With r2SCAN, we obtain for Bi2InO4Br in P4/mmm, No. 123 a ΔHf of -1.45 eV/atom.

Calculations on Na3Ce3GeS8 in R-3m with r2SCAN+rVV10 yield a ΔHf of -1.66 eV/atom.